First-principles data

As measured, CoGe2 (phase not stated) has a band gap of 0 eV (metallic, no gap). Calculations on cobalt digermanide [Cmce] with PBEsol yield a calculated energy gap of 0.00 eV.